Simulation summary

Q: What does PBEsol on HSE06 geometries give for In on Zn's site next to N on O's site in wurtzite ZnO (P63mc) (charge +1, spin 1/2, about C1 symmetry, nucleus: Zn with 3 O at 1.96 to 1.99 Å and 1 N at 1.98 Å, 1.98 Å from the atom with the most spin)?
A: The C_Q(⁶⁷Zn) is 10.1 MHz and the Voronoi spin population of the atom is 0.024 electrons.